{"formula": "Ga4 La5 Zn1", "sg": "P4/mmm", "xc": "DFT (r2SCAN)", "worst-axis ρ0λ [×10⁻¹⁶ Ω m²]": 28.2}